As2 Au1 Si4 (space group C2/m) was studied in PBEsol, where its volume per atom equals 18.8 Å³/atom.
AsOF (space group P21/c) was studied in HSE06+D3(BJ), where its enthalpy of formation equals -1.65 eV/atom.
Within OFR2, NpSi3 (space group P4/mmm) is found to have a net magnetization of 0.00 μ_B/atom.
Within SCAN0, Hg1 K1 N3 O6 (space group R3) is found to have a calculated smallest valence-to-conduction band gap at the same k-point of 4.972 eV.
Within PBEsol, Al1 Ga1 In2 O6 (space group Cm) (+1% biaxial strain in the (010) plane) is found to have a volume per atom of 11.8 Å³/atom.
Bi2 C1 N2 O2 (space group P3̄m1) (-2.4% biaxial strain in the (10-10) plane) was studied in BEEF-vdW, where its volume per atom equals 15.9 Å³/atom.
Within LDA, Au1 C1 N1 O1 (space group Pm) (remark: doubtful: it relaxed to a cell whose proportions differ from the given one's by over 8%) is found to have an enthalpy of formation of 0.44 eV/atom.
C₁₀H₂₂MgN₄O₁₆P₄ (space group P1̄) was studied in r2SCANh, where its calculated smallest valence-to-conduction band gap at the same k-point equals 5.506 eV.